Computed values

isolated neutral H–Cr atom pair, lowest electronic state found, head-on collision, by centre-of-mass energy; scalar-relativistic LDA (remark: not checked against measurements); minimum approach distance at an energy of 1000 eV: 0.1474 Å; minimum approach distance at an energy of 3000 eV: 0.0715 Å
isolated neutral C–Zn atom pair, lowest electronic state found, head-on collision, by centre-of-mass energy; scalar-relativistic r2SCAN (remark: not checked against measurements); minimum approach distance at an energy of 1000 eV: 0.3532 Å; minimum approach distance at an energy of 3000 eV: 0.217 Å
isolated neutral W–W atom pair, lowest electronic state found, head-on collision, by centre-of-mass energy; scalar-relativistic Hartree-Fock (remark: not checked against measurements); minimum approach distance at an energy of 300 eV: 0.979 Å; minimum approach distance at an energy of 1000 eV: 0.756 Å; minimum approach distance at an energy of 3000 eV: 0.577 Å
isolated neutral Fe–Zr atom pair, lowest electronic state found, head-on collision, by centre-of-mass energy; scalar-relativistic Hartree-Fock (remark: not checked against measurements); minimum approach distance at an energy of 10 eV: 1.560 Å; minimum approach distance at an energy of 30 eV: 1.259 Å; minimum approach distance at an energy of 100 eV: 1.003 Å; minimum approach distance at an energy of 300 eV: 0.797 Å; minimum approach distance at an energy of 1000 eV: 0.591 Å; minimum approach distance at an energy of 3000 eV: 0.4104 Å
isolated neutral Cl–Co atom pair, lowest electronic state found, head-on collision, by centre-of-mass energy; scalar-relativistic CCSD(T) (remark: not checked against measurements); minimum approach distance at an energy of 1 eV: 1.570 Å; minimum approach distance at an energy of 3 eV: 1.499 Å; minimum approach distance at an energy of 10 eV: 1.347 Å; minimum approach distance at an energy of 30 eV: 1.141 Å; minimum approach distance at an energy of 100 eV: 0.884 Å; minimum approach distance at an energy of 300 eV: 0.687 Å
isolated neutral Tc–Rh atom pair, lowest electronic state found, head-on collision, by centre-of-mass energy; scalar-relativistic r2SCAN (remark: not checked against measurements; r2SCAN's free Tc atom has a configuration that isn't the lowest in CCSD(T)); minimum approach distance at an energy of 1 eV: 1.723 Å; minimum approach distance at an energy of 3 eV: 1.654 Å; minimum approach distance at an energy of 10 eV: 1.515 Å; minimum approach distance at an energy of 30 eV: 1.343 Å; minimum approach distance at an energy of 100 eV: 1.121 Å; minimum approach distance at an energy of 300 eV: 0.908 Å
an isolated pair of neutral Ne and Au atoms, lowest electronic state found, head-on collision, by centre-of-mass energy; scalar-relativistic CCSD(T) (remark: not checked against measurements); minimum approach distance at an energy of 1 eV: 2.085 Å; minimum approach distance at an energy of 3 eV: 1.783 Å; minimum approach distance at an energy of 10 eV: 1.493 Å; minimum approach distance at an energy of 30 eV: 1.250 Å; minimum approach distance at an energy of 100 eV: 0.985 Å; minimum approach distance at an energy of 300 eV: 0.750 Å
isolated neutral Ru–Ir atom pair, lowest electronic state found, head-on collision, by centre-of-mass energy; scalar-relativistic ωB97M-V (remark: not checked against measurements); minimum approach distance at an energy of 300 eV: 0.957 Å; minimum approach distance at an energy of 1000 eV: 0.729 Å; minimum approach distance at an energy of 3000 eV: 0.536 Å
isolated neutral Xe–Ba atom pair, lowest electronic state found, head-on collision, by centre-of-mass energy; scalar-relativistic MP2 (remark: not checked against measurements); minimum approach distance at an energy of 1 eV: 2.917 Å; minimum approach distance at an energy of 3 eV: 2.546 Å; minimum approach distance at an energy of 10 eV: 2.150 Å; minimum approach distance at an energy of 30 eV: 1.791 Å; minimum approach distance at an energy of 100 eV: 1.394 Å; minimum approach distance at an energy of 300 eV: 1.053 Å
an isolated pair of neutral Sr and W atoms, lowest electronic state found, head-on collision, by centre-of-mass energy; scalar-relativistic MP2 (remark: not checked against measurements; lacks spin-orbit coupling, which matters here); minimum approach distance at an energy of 3 eV: 1.957 Å; minimum approach distance at an energy of 10 eV: 1.690 Å; minimum approach distance at an energy of 30 eV: 1.456 Å; minimum approach distance at an energy of 100 eV: 1.180 Å
an isolated pair of neutral N and Al atoms, lowest electronic state found, head-on collision, by centre-of-mass energy; scalar-relativistic Hartree-Fock (remark: not checked against measurements); minimum approach distance at an energy of 1000 eV: 0.2981 Å; minimum approach distance at an energy of 3000 eV: 0.1677 Å
an isolated pair of neutral O and S atoms, lowest electronic state found, head-on collision, by centre-of-mass energy; scalar-relativistic CCSD(T) (remark: not checked against measurements); minimum approach distance at an energy of 1 eV: 1.148 Å; minimum approach distance at an energy of 3 eV: 1.116 Å; minimum approach distance at an energy of 10 eV: 1.035 Å; minimum approach distance at an energy of 30 eV: 0.913 Å; minimum approach distance at an energy of 100 eV: 0.736 Å; minimum approach distance at an energy of 300 eV: 0.529 Å
isolated neutral Ti–Sr atom pair, lowest electronic state found, head-on collision, by centre-of-mass energy; scalar-relativistic PBE0 (remark: not checked against measurements); minimum approach distance at an energy of 1 eV: 2.214 Å; minimum approach distance at an energy of 3 eV: 1.938 Å; minimum approach distance at an energy of 10 eV: 1.629 Å; minimum approach distance at an energy of 30 eV: 1.355 Å; minimum approach distance at an energy of 100 eV: 1.061 Å; minimum approach distance at an energy of 300 eV: 0.813 Å
isolated neutral Be–Pb atom pair, lowest electronic state found, head-on collision, by centre-of-mass energy; scalar-relativistic Hartree-Fock (remark: not checked against measurements; lacks spin-orbit coupling, which matters here); minimum approach distance at an energy of 1 eV: 1.920 Å; minimum approach distance at an energy of 3 eV: 1.736 Å; minimum approach distance at an energy of 10 eV: 1.454 Å; minimum approach distance at an energy of 30 eV: 1.151 Å; minimum approach distance at an energy of 100 eV: 0.854 Å
isolated neutral Se–Sn atom pair, lowest electronic state found, head-on collision, by centre-of-mass energy; scalar-relativistic LDA (remark: not checked against measurements); minimum approach distance at an energy of 1 eV: 1.763 Å; minimum approach distance at an energy of 3 eV: 1.713 Å; minimum approach distance at an energy of 10 eV: 1.590 Å; minimum approach distance at an energy of 30 eV: 1.399 Å; minimum approach distance at an energy of 100 eV: 1.137 Å; minimum approach distance at an energy of 300 eV: 0.904 Å
an isolated pair of neutral Cl and Au atoms, lowest electronic state found, head-on collision, by centre-of-mass energy; scalar-relativistic MP2 (remark: not checked against measurements); minimum approach distance at an energy of 1 eV: 1.724 Å; minimum approach distance at an energy of 3 eV: 1.658 Å; minimum approach distance at an energy of 10 eV: 1.514 Å; minimum approach distance at an energy of 30 eV: 1.318 Å; minimum approach distance at an energy of 100 eV: 1.067 Å; minimum approach distance at an energy of 300 eV: 0.843 Å